First-principles data

crystal & system & method & minimum adsorbate–surface O–Rh distance [angstrom] & intramolecular C–H bond length of the adsorbed species [angstrom] & intramolecular C–O bond length of the adsorbed species [angstrom] \\
\hline
CH$_3$O adsorbate on Rh(111) with a preadsorbed Me-amd density of 2.5 nm⁻² & 1.57 nm² cell, Me-amd: N,N'-dimethylacetamidinate & rev-vdW-DF2 & 2.12 & 1.11 & 1.42 \\